r2SCAN gives MgFeGe in P4/nmm a wavelength of the reflectance dip of 450 nm and a R_min at the reflectivity dip of 40 %.
r2SCAN+rVV10 gives La6Ru2PdBr3 in C2/m a wavelength of the reflectance dip of 520 nm and a R_min at the reflectivity dip of 35 %.
r2SCAN predicts that Cu3SF2 in Imm2 has a wavelength of the reflectance dip of 440 nm and a R_min at the reflectivity dip of 18 %.
r2SCAN predicts that Mg5Ga4Bi in P4/mmm has a wavelength of the reflectance dip of 500 nm and a R_min at the reflectivity dip of 47 %.
r2SCAN predicts that TiCu2Zn in F-43m has a wavelength of the reflectance dip of 460 nm and a R_min at the reflectivity dip of 36 %.
r2SCAN predicts that RuIrO4 in Cmmm has a wavelength of the reflectance dip of 490 nm and a R_min at the reflectivity dip of 13 %.
r2SCAN predicts that MgCu4Al8 in I4/mmm has a wavelength of the reflectance dip of 670 nm and a R_min at the reflectivity dip of 72 %.
r2SCAN gives Mg2Pt3Ge2 in R3m a wavelength of the reflectance dip of 420 nm and a R_min at the reflectivity dip of 39 %.